Simulation summary

## HfZrIBr3Cl2 [P1]
MACE-MPA-0 (machine-learned potential) results
remark: doubtful: it includes the strain energy of another functional's geometry
formation energy referenced to the C2 phases of HfZrI4Cl2 and HfZrBr4Cl2: 5.729 meV per atom